harmonic transition-state theory on optB88-vdW//rev-vdW-DF2 run on MoOCl₄* → MoOCl₃* + Cl* on tetragonal MoSi₂(112), Si-terminated, 3.2 N(CH₃)₂ nm⁻² precoverage, in-plane cell area 1.24 nm² (remark: the same calculation in rev-vdW-DF2 missed its lab check on clean surfaces' barriers; the barrier may be too high, as the path starts above the reactants' lowest state; the surface itself rearranges; may be too fast, as any rise to the separated fragments isn't counted) finished: lg(k_fwd/s⁻¹) at 200 °C = 7.7, lg(k_fwd/s⁻¹) at 300 °C = 8.3, lg(k_fwd/s⁻¹) at 400 °C = 8.8, log10 γ (reaction probability per gas-phase collision with the surface, no blocking by the layer, 300 °C) = 0.0
harmonic transition-state theory on r2SCAN+rVV10//rev-vdW-DF2 run on the reaction Mo((CH3)3CN)2Cl2* → Mo((CH3)3CN)Cl2* + (CH3)3CN* on Mo(110) precovered with 3.4 C2H5 per nm², 1.75 nm² cell (remark: the same calculation in rev-vdW-DF2 missed its lab check on clean surfaces' barriers; it may split as it lands; may be too fast, as any rise to the separated fragments isn't counted) finished: lg(k_fwd/s⁻¹) at 200 °C = 5.1, lg(k_fwd/s⁻¹) at 300 °C = 6.3, lg(k_fwd/s⁻¹) at 400 °C = 7.1
harmonic transition-state theory on optB88-vdW//rev-vdW-DF2 run on the reaction HCOOH* → COOH* + H* on Ir(111) precovered with 1.9 hfac per nm², 1.61 nm² cell, hfac: hexafluoroacetylacetonate (remark: the same calculation in rev-vdW-DF2 missed its lab check on clean surfaces' barriers) finished: lg(k_fwd/s⁻¹) at 200 °C = 4.5, lg(k_fwd/s⁻¹) at 300 °C = 5.9, lg(k_fwd/s⁻¹) at 400 °C = 6.8, log10 of the backward rate constant in site⁻¹ s⁻¹ at 300 °C and unit coverages = 2.6
harmonic transition-state theory on RPBE//rev-vdW-DF2 run on surface reaction (CH₃)₂NNH₂(ads) → N(CH₃)₂(ads) + NH₂(ads) on CH₂CHCH₂-covered Ru(0001) (2.9 CH₂CHCH₂ per nm²), in-plane cell area 1.02 nm² (remark: may be too fast, as any rise to the separated fragments isn't counted; the reactant is unbound in this method, so this means little) finished: lg(k_fwd/s⁻¹) at 200 °C = 7.8, lg(k_fwd/s⁻¹) at 300 °C = 8.7, lg(k_fwd/s⁻¹) at 400 °C = 9.4
harmonic transition-state theory on r2SCAN+rVV10//rev-vdW-DF2 run on reaction Rh(cyclo[CH2CHCHCHCHCH])(MeCp)* → Rh(MeCp)* + cyclo[CH2CHCHCHCHCH]* on Rh(100) (remark: the same calculation in rev-vdW-DF2 missed its lab check on barriers; a bond is so stretched that an adsorbate may be little more than its pieces; the barrier may be too low, as DFT didn't follow the whole path) finished: lg(k_fwd/s⁻¹) at 200 °C = 8.9, lg(k_fwd/s⁻¹) at 300 °C = 9.5, lg(k_fwd/s⁻¹) at 400 °C = 9.9
harmonic transition-state theory on rev-vdW-DF2 run on the reaction AlH3(N(CH3)3)* → AlH3* + N(CH3)3* on Al/Rh-terminated RhAl(110) precovered with 5.9 Cl per nm², 1.01 nm² cell (remark: this method missed its lab check on clean surfaces' barriers; the layer rearranges into a higher form than its reference, and a lower one may exist; the barrier may be too high, as the path starts above the reactants' lowest state; only an estimate, as no saddle converged; may be too fast, as any rise to the separated fragments isn't counted) finished: lg(k_fwd/s⁻¹) at 200 °C = 2.6, lg(k_fwd/s⁻¹) at 300 °C = 4.6, lg(k_fwd/s⁻¹) at 400 °C = 6.0
harmonic transition-state theory on rev-vdW-DF2 run on Hf(NH₃)I₃(a) → HfI₃(a) + NH₃(a), HfN(100), Hf/N termination (remark: this method missed its lab check on barriers) finished: lg(k_fwd/s⁻¹) at 200 °C = 6.4, lg(k_fwd/s⁻¹) at 300 °C = 7.5, lg(k_fwd/s⁻¹) at 400 °C = 8.3
harmonic transition-state theory on rev-vdW-DF2 run on dissociation of adsorbed Ni(CO)₄ into adsorbed Ni(CO)₃ and CO on mixed Ni/Si-terminated NiSi(111) precovered with 7.8 nickel atoms per nm², in-plane cell area 1.16 nm² (remark: this method missed its lab check on clean surfaces' barriers; an adsorbed state may be short-lived; it may split as it lands; the saddle is mainly another motion than the bond's breaking; may be too fast, as any rise to the separated fragments isn't counted) finished: lg(k_fwd/s⁻¹) at 200 °C = 11.8, lg(k_fwd/s⁻¹) at 300 °C = 11.9, lg(k_fwd/s⁻¹) at 400 °C = 12.0
harmonic transition-state theory on rev-vdW-DF2 run on HCN* → CH* + N* on Pt(111) (remark: this method missed its lab check on barriers) finished: lg(k_fwd/s⁻¹) at 200 °C = -2.0, lg(k_fwd/s⁻¹) at 300 °C = 0.6, lg(k_fwd/s⁻¹) at 400 °C = 2.4, log10 of the backward rate constant in site⁻¹ s⁻¹ at 300 °C and unit coverages = -3.3, log10 of the reactive sticking coefficient at 300 °C = -6.5
harmonic transition-state theory on optB88-vdW//rev-vdW-DF2 run on reaction Cu(acac)2* → Cu(acac)* + acac* on Al/Cu-terminated θ-CuAl2(101), acac: acetylacetonate (remark: the same calculation in rev-vdW-DF2 missed its lab check on barriers; it probably has a faster way to split; no saddle was found on the path; further bonds break past the saddle) finished: lg(k_fwd/s⁻¹) at 200 °C = 13.0, lg(k_fwd/s⁻¹) at 300 °C = 13.1, lg(k_fwd/s⁻¹) at 400 °C = 13.1, log10 of the backward rate constant in site⁻¹ s⁻¹ at 300 °C and unit coverages = 9.9, log10 of the reactive sticking coefficient at 300 °C = 0.0
harmonic transition-state theory on RPBE//rev-vdW-DF2 run on reaction SiH3N(CH3)2* → N(CH3)2* + SiH3* on Si-terminated C54-TiSi2(111) precovered with 3.7 N(CH3)2 per nm², in-plane cell area 1.36 nm² (remark: an adsorbed state may be short-lived; it may split as it lands; the layer rearranges into a higher form than its reference, and a lower one may exist; the barrier may be far too high, as the top wasn't joined to the reactant; no saddle, as the path falls straight to the products; may be too fast, as any rise to the separated fragments isn't counted; the reactant is unbound in this method, so this means little) finished: lg(k_fwd/s⁻¹) at 200 °C = -10.1, lg(k_fwd/s⁻¹) at 300 °C = -6.7, lg(k_fwd/s⁻¹) at 400 °C = -4.2
harmonic transition-state theory on RPBE//rev-vdW-DF2 run on H loss from SiH₃Cl* to give SiH₂Cl* and H* on the Si-terminated (111) facet of NiSi₂ already carrying 15.6 Ni adatoms per nm², in-plane cell area 1.15 nm² finished: lg(k_fwd/s⁻¹) at 200 °C = 11.8, lg(k_fwd/s⁻¹) at 300 °C = 12.0, lg(k_fwd/s⁻¹) at 400 °C = 12.2, log10 of the backward rate constant in site⁻¹ s⁻¹ at 300 °C and unit coverages = 11.5, log10 of the reactive sticking coefficient at 300 °C = 0.0
harmonic transition-state theory on rev-vdW-DF2 run on dissociation of adsorbed Al(C₂H₅)₃ into adsorbed Al(C₂H₅)₂ and C₂H₅ on the Al/Sc-terminated Al₃Sc(111) surface bearing 5.2 I atoms per nm², in-plane cell area 1.16 nm² (remark: this method missed its lab check on clean surfaces' barriers; the saddle has no imaginary mode on a rigid slab; may be too fast, as any rise to the separated fragments isn't counted) finished: lg(k_fwd/s⁻¹) at 200 °C = 6.9, lg(k_fwd/s⁻¹) at 300 °C = 7.7, lg(k_fwd/s⁻¹) at 400 °C = 8.3
harmonic transition-state theory on rev-vdW-DF2 run on the reaction acac* → CH3C(O)CHC(CH2)O* + H* on Al-terminated NiAl(100), acac: acetylacetonate (remark: this method missed its lab check on barriers) finished: lg(k_fwd/s⁻¹) at 200 °C = 6.4, lg(k_fwd/s⁻¹) at 300 °C = 7.5, lg(k_fwd/s⁻¹) at 400 °C = 8.4, log10 of the backward rate constant in site⁻¹ s⁻¹ at 300 °C and unit coverages = -0.5
harmonic transition-state theory on r2SCAN+rVV10//rev-vdW-DF2 run on surface reaction SiF* + H* → HF* + Si* on the Co/Si-terminated CoSi₂(110) surface (remark: the same calculation in rev-vdW-DF2 missed its lab check on barriers) finished: log10 of the site-normalized forward rate constant in s⁻¹ at unit coverages, 200 °C = -13.6, log10 of the site-normalized forward rate constant in s⁻¹ at unit coverages, 300 °C = -8.9, log10 of the site-normalized forward rate constant in s⁻¹ at unit coverages, 400 °C = -5.6, log10 of the backward rate constant in site⁻¹ s⁻¹ at 300 °C and unit coverages = 8.4
harmonic transition-state theory on optB88-vdW//rev-vdW-DF2 run on the reaction Si3H8* → SiH3SiH2* + SiH3* on Ni-terminated δ-Ni2Si(100) (axes b < a < c) precovered with 5.7 CO per nm², 1.05 nm² cell (remark: the same calculation in rev-vdW-DF2 missed its lab check on clean surfaces' barriers; the layer rearranges into a higher form than its reference, and a lower one may exist; it may split as it lands; the barrier may be too high, as the path starts above the reactants' lowest state) finished: lg(k_fwd/s⁻¹) at 200 °C = 0.8, lg(k_fwd/s⁻¹) at 300 °C = 2.7, lg(k_fwd/s⁻¹) at 400 °C = 4.0
harmonic transition-state theory on RPBE//rev-vdW-DF2 run on decomposition of chemisorbed or physisorbed Al(C₂H₅)₂Cl to surface-bound Al(C₂H₅)₂ and Cl on Al/Ru-terminated RuAl(110) finished: lg(k_fwd/s⁻¹) at 200 °C = 10.9, lg(k_fwd/s⁻¹) at 300 °C = 11.3, lg(k_fwd/s⁻¹) at 400 °C = 11.6, log10 of the backward rate constant in site⁻¹ s⁻¹ at 300 °C and unit coverages = 10.2, log10 of the reactive sticking coefficient at 300 °C = -1.2
harmonic transition-state theory on RPBE//rev-vdW-DF2 run on CF₄* → CF₃* + F* on Co(0001) finished: lg(k_fwd/s⁻¹) at 200 °C = -4.4, lg(k_fwd/s⁻¹) at 300 °C = -1.3, lg(k_fwd/s⁻¹) at 400 °C = 0.9, log10 of the backward rate constant in site⁻¹ s⁻¹ at 300 °C and unit coverages = -0.2, log10 of the reactive sticking coefficient at 300 °C = -16.7
harmonic transition-state theory on r2SCAN+rVV10//rev-vdW-DF2 run on the reaction AlI3* → AlI2* + I* on Al-terminated γ-TiAl(110) precovered with 17.5 F per nm², 1.37 nm² cell (remark: the same calculation in rev-vdW-DF2 missed its lab check on clean surfaces' barriers; the surface itself rearranges; the layer rearranges into a higher form than its reference, and a lower one may exist; it may split as it lands; the layer has a lower arrangement that the search missed; the layer rearranges into a lower form than its reference; the search may have missed a lower arrangement of the layer; may include a further rebuilding of the surface; the path may rise further; only an estimate, as no saddle converged; the slab's lower magnetic state isn't used; may be too fast, as any rise to the separated fragments isn't counted) finished: lg(k_fwd/s⁻¹) at 200 °C = 9.2, lg(k_fwd/s⁻¹) at 300 °C = 9.7, lg(k_fwd/s⁻¹) at 400 °C = 10.0
harmonic transition-state theory on r2SCAN+rVV10//rev-vdW-DF2 run on the reaction SiCl* → Cl* + Si* on Ru/Si-terminated CsCl-type RuSi(110) precovered with 6.2 P per nm², 0.97 nm² cell (remark: the same calculation in rev-vdW-DF2 missed its lab check on clean surfaces' barriers; the barrier may be too high, as the path starts above the reactants' lowest state; the surface itself rearranges) finished: lg(k_fwd/s⁻¹) at 200 °C = 1.6, lg(k_fwd/s⁻¹) at 300 °C = 3.6, lg(k_fwd/s⁻¹) at 400 °C = 5.0